Simulation summary

formula  symmetry  functional  remark  net moment [μB per atom]  measured
hexagonal Mn3Ge  P63/mmc  r²SCAN+D4  -  0.6  Mn3Ge (D0_22, I4/mmm): saturation moment per atom 0.23 μB (298 K, composition Mn3.4Ge)
YbB6  Pm-3m  HSE06  -  0.0  -
CeN  Fm-3m  LAK  -  0.4  -
MnPS3  C2/m  BEEF-vdW  in its own antiferromagnetic order  0.0  -
Na2Ti2Sb2O  I4/mmm, tetragonal  PBE+D3  in its own antiferromagnetic order  0.0  -
Th2S3  Pnma  revTPSS  -  0.0  -
GdRh2Si2  I4/mmm  B3LYP  in its own antiferromagnetic order  0.0  -
Heusler Co2TiSn  Fm-3m  optB88-vdW  -  0.5  saturation moment per atom 0.49 μB (full Heusler)
BaMnF4 (barium manganese fluoride)  Cmc21, orthorhombic  HSEsol  in its own antiferromagnetic order  0.0  -
YFe3  R-3m, rhombohedral  r²SCAN+D4  -  1.6  saturation moment per atom 1.25 μB
L12 TaRh3  Pm-3m  r²SCAN+D4  -  0.0  -
β-iron disilicide  -  PBE+D3  -  0.0  -